crystal & symmetry & system & method & remark & result \\
\hline
CoPd5 & P-62m & - & PBEsol & - & density of electronic states g(E) within roughly 0.2 eV on either side of the Fermi level 1.373 states/eV per atom; spin polarization near E$_F$ -71.65 %; maximum spin magnetic moment on a single atom 2.218 μB \\
B19 TiPt & Pmma & +1% biaxial strain in the (001) plane & r2SCAN+SOC & - & density of electronic states g(E) within roughly 0.2 eV on either side of the Fermi level 0.863 states/eV per atom; mean carrier speed at the Fermi energy 3.463 10⁵ m/s; E$_{strain}$ 3.912 meV/atom; avg. in-plane stress (+ = tension) 3.844 GPa \\
Ir3PtAl4 & P4/mmm & - & WC & - & density of electronic states g(E) within roughly 0.2 eV on either side of the Fermi level 0.195 states/eV per atom \\
zirconium cobalt nickel silicide (ZrCoNiSi$_2$) & I-4m2 & under uniaxial strain of -1% in the [001] direction & LDA & - & density of electronic states g(E) within roughly 0.2 eV on either side of the Fermi level 0.673 states/eV per atom; spin polarization near E$_F$ -3.45 %; maximum spin magnetic moment on a single atom 0.490 μB \\
nickel indium nitride (Ni$_6$In$_2$N) & Fm-3m & - & HSE06 & doubtful: the average over energy may be far from the value at the Fermi level itself, and can even change the other way & density of electronic states g(E) within roughly 0.2 eV on either side of the Fermi level 0.241 states/eV per atom \\
NiAs-type titanium monosulfide & - & -1.6% isotropic strain within the (10-10) plane & r2SCAN & doubtful: the average over energy may be far from the value at the Fermi level itself, and can even change the other way & density of electronic states g(E) within roughly 0.2 eV on either side of the Fermi level 0.619 states/eV per atom \\
strontium chromium carbide (SrCr$_2$C$_2$) & I4/mmm & -0.5% isotropic strain within the (001) plane & PBEsol & - & density of electronic states g(E) within roughly 0.2 eV on either side of the Fermi level 0.884 states/eV per atom; maximum spin magnetic moment on a single atom 0.001 μB; E$_{strain}$ 0.671 meV/atom; avg. in-plane stress (+ = tension) -1.349 GPa \\
zirconium gold carbide (Zr$_2$AuC) & P6$_3$/mmc & - & PBEsol & - & density of electronic states g(E) within roughly 0.2 eV on either side of the Fermi level 0.842 states/eV per atom; G$_H$ 57.97 GPa; Hill-averaged Young's modulus 155.0 GPa; elastic stiffness coefficient c$_{11}$ 243.5 GPa; elastic stiffness coefficient c$_{12}$ 105.7 GPa; elastic stiffness coefficient c$_{13}$ 123.0 GPa \\
Zr3FeO & Pm-3m & on the lattice of Zr3TiO & LDA & - & density of electronic states g(E) within roughly 0.2 eV on either side of the Fermi level 1.114 states/eV per atom; spin polarization near E$_F$ -28.23 %; maximum spin magnetic moment on a single atom 2.583 μB \\
palladium trifluoride & R-3c & - & rMS-RPBEl & - & density of electronic states g(E) within roughly 0.2 eV on either side of the Fermi level 0.494 states/eV per atom \\
intermetallic WRu$_2$Ni & P4/mmm & - & SOGGA & - & density of electronic states g(E) within roughly 0.2 eV on either side of the Fermi level 0.588 states/eV per atom; mean carrier speed at the Fermi energy 4.557 10⁵ m/s \\
intermetallic MgLaZn$_2$Ga & I-4m2 & - & WC & - & density of electronic states g(E) within roughly 0.2 eV on either side of the Fermi level 0.576 states/eV per atom \\
platinum cobalt silicide (PtCoSi) & P4/nmm & - & r2SCAN+rVV10 & - & density of electronic states g(E) within roughly 0.2 eV on either side of the Fermi level 0.693 states/eV per atom \\
scandium gallium nitride (Sc$_6$Ga$_2$N) & Fm-3m & +1% isotropic strain within the (001) plane & OFR2 & - & density of electronic states g(E) within roughly 0.2 eV on either side of the Fermi level 0.947 states/eV per atom \\
Fe2Pd & Cmmm & - & r2SCAN & doubtful: it relaxed to a cell whose proportions differ from the given one's by over 8% & density of electronic states g(E) within roughly 0.2 eV on either side of the Fermi level 0.651 states/eV per atom; spin polarization near E$_F$ -61.24 %; G$_H$ 45.19 GPa; Hill-averaged Young's modulus 124.7 GPa; maximum spin magnetic moment on a single atom 3.150 μB; ν (Hill average) 0.379 \\
Ta$_2$NbSi$_2$C$_5$ & P3m1 & - & LDA & - & density of electronic states g(E) within roughly 0.2 eV on either side of the Fermi level 0.418 states/eV per atom \\
magnesium lead tin selenide (MgPb$_2$Sn$_2$Se$_5$) & R3m & - & PBEsol & - & density of electronic states g(E) within roughly 0.2 eV on either side of the Fermi level 0.022 states/eV per atom \\
V4NbB4 & I4/m & - & PBEsol & - & density of electronic states g(E) within roughly 0.2 eV on either side of the Fermi level 0.514 states/eV per atom; G$_H$ 112.2 GPa; Hill-averaged Young's modulus 286.6 GPa; elastic stiffness coefficient c$_{11}$ 453.8 GPa; elastic stiffness coefficient c$_{12}$ 114.4 GPa; elastic stiffness coefficient c$_{13}$ 66.71 GPa \\
FeB2 & R-3m & - & PBEsol & - & density of electronic states g(E) within roughly 0.2 eV on either side of the Fermi level 0.561 states/eV per atom \\
intermetallic YCoGa$_2$ & Cmcm & - & PBEsol & - & density of electronic states g(E) within roughly 0.2 eV on either side of the Fermi level 0.820 states/eV per atom; G$_H$ 39.09 GPa; Hill-averaged Young's modulus 104.0 GPa; ν (Hill average) 0.330; polycrystalline P-wave velocity 4.648 km/s; polycrystalline transverse sound velocity 2.339 km/s \\
intermetallic Sc$_2$CuSn & F-43m & - & r2SCAN & - & density of electronic states g(E) within roughly 0.2 eV on either side of the Fermi level 1.713 states/eV per atom; mean carrier speed at the Fermi energy 1.688 10⁵ m/s \\
SrZrCu2Zn2 & P-3m1 & - & LDA & - & density of electronic states g(E) within roughly 0.2 eV on either side of the Fermi level 0.631 states/eV per atom \\
NbMo$_2$Se$_2$Te$_4$ & P-6m2 & - & r2SCAN & - & density of electronic states g(E) within roughly 0.2 eV on either side of the Fermi level 0.500 states/eV per atom \\
intermetallic Al$_2$W$_5$ & R-3m & - & OFR2 & - & density of electronic states g(E) within roughly 0.2 eV on either side of the Fermi level 0.753 states/eV per atom \\